At the r2SCAN+rVV10 level, ScGe2VSe6 [F222] shows an energy of the lowest non-ferromagnetic order relative to the ferromagnetic state of -27 meV per magnetic atom.
At the r²SCAN level, the Co-Rh-Al compound Co3Rh3Al2 [P4/mmm, no. 123] (remark: the magnetic order is undecided) shows an energy of the lowest non-ferromagnetic order relative to the ferromagnetic state of 2 meV per magnetic atom.
At the r²SCAN level, Cu2ReO5 (copper rhenium oxide) [P-1, no. 2] (remark: the magnetic order is undecided) shows an energy of the lowest non-ferromagnetic order relative to the ferromagnetic state of 1 meV per magnetic atom.
At the HSE06 level, GaCr2RhO6 [C2/c] shows an energy of the lowest non-ferromagnetic order relative to the ferromagnetic state of -28 meV per magnetic atom.
According to r²SCAN, the Zr-Mn-Fe-Co compound Zr4Mn3Fe3Co2 [P-6m2, no. 187] has an energy of the lowest non-ferromagnetic order relative to the ferromagnetic state of 30 meV per magnetic atom.
According to r2SCAN+U, ZnFe7O12 [P-1] has an energy of the lowest non-ferromagnetic order relative to the ferromagnetic state of -199 meV per magnetic atom.
At the r2SCAN+U+rVV10 level, monoclinic CuO shows an energy of the lowest non-ferromagnetic order relative to the ferromagnetic state of -41.7 meV per magnetic atom.
According to r²SCAN, HgMnO6Te [P312, no. 149] has an energy of the lowest non-ferromagnetic order relative to the ferromagnetic state of -3.1 meV per magnetic atom.
At the r2SCAN+U level, BaCuO2 (barium copper oxide) [P4_2/mmc, no. 131] shows an energy of the lowest non-ferromagnetic order relative to the ferromagnetic state of -100 meV per magnetic atom.
At the r2SCAN+U level, PbMn2Ti3O12 (lead manganese titanium oxide) [P-42_1m, no. 113] shows an energy of the lowest non-ferromagnetic order relative to the ferromagnetic state of -1 meV per magnetic atom.
At the r²SCAN level, AlCaCoO5Sr [P2_12_12_1, no. 19] shows an energy of the lowest non-ferromagnetic order relative to the ferromagnetic state of -74 meV per magnetic atom.
At the r²SCAN level, Ca2CuNbO6 (calcium copper niobium oxide) [P2_1/c, no. 14] shows an energy of the lowest non-ferromagnetic order relative to the ferromagnetic state of -55 meV per magnetic atom.
According to r²SCAN, the Mn-Pt compound MnPt4 [Cmmm, no. 65] has an energy of the lowest non-ferromagnetic order relative to the ferromagnetic state of 11 meV per magnetic atom.
According to r²SCAN, K2NaSrCaY3Mn4O16 [P-1] (remark: the magnetic order is undecided) has an energy of the lowest non-ferromagnetic order relative to the ferromagnetic state of -1 meV per magnetic atom.
According to r2SCAN+U, VWO5 (vanadium tungsten oxide) [P-1, no. 2] (remark: the magnetic order is undecided) has an energy of the lowest non-ferromagnetic order relative to the ferromagnetic state of 0.0 meV per magnetic atom.
At the r²SCAN level, MnSiTe3 [P-31m] shows an energy of the lowest non-ferromagnetic order relative to the ferromagnetic state of 26 meV per magnetic atom.
At the r²SCAN level, the Nd-Co-Al compound NdCo2Al [Pmma, no. 51] (remark: 4f moments left out; the magnetic order is undecided) shows an energy of the lowest non-ferromagnetic order relative to the ferromagnetic state of 2 meV per magnetic atom.
According to r2SCAN+U, Ni16Si7PoO32 [P-43m] has an energy of the lowest non-ferromagnetic order relative to the ferromagnetic state of -3 meV per magnetic atom.
At the r2SCAN+U level, AsCaCr4LiMg4O24Si5 [I-4c2, no. 120] shows an energy of the lowest non-ferromagnetic order relative to the ferromagnetic state of -1 meV per magnetic atom.
According to HSE06, Lu3O24SiTaV7 [P1, no. 1] (remark: the magnetic order is undecided) has an energy of the lowest non-ferromagnetic order relative to the ferromagnetic state of -2 meV per magnetic atom.
According to r²SCAN, V19S36 [P1] has an energy of the lowest non-ferromagnetic order relative to the ferromagnetic state of 7 meV per magnetic atom.
At the r²SCAN level, Bi2La2Mg3NiO24Sr4Ta4 [P-1, no. 2] (remark: the magnetic order is undecided) shows an energy of the lowest non-ferromagnetic order relative to the ferromagnetic state of 0.0 meV per magnetic atom.
According to r²SCAN, ThCo3 [R-3m] has an energy of the lowest non-ferromagnetic order relative to the ferromagnetic state of -27 meV per magnetic atom.
At the r²SCAN level, NiCr3Ru4(BO3)8 [R-3] (remark: the magnetic order is undecided) shows an energy of the lowest non-ferromagnetic order relative to the ferromagnetic state of -33 meV per magnetic atom.